First-principles data

formula & system & method & remark & Cl–W bond length [Å] & interatomic distance of the Cl-Mo bond (adsorbate to substrate) [Å] & perpendicular height above the outermost heavy atom of the adsorbate-free substrate [Å] \\
\hline
bare Mo(110) & Cl atom (bonded to W, and to Mo of the surface; one of 2 alike) of intact adsorbed WCl5, coverage 0.89 per nm² & r2SCAN+rVV10 & at best metastable, as a reacted form is lower & 2.46 & 2.43 & 2.5 \\